Simulation summary

Q: What does r²SCAN give for BiO2 in C2/c (-0.8% uniaxial strain along [100]) (remark: without LO-TO splitting)?
A: The highest Γ-point phonon frequency is 663 1/cm.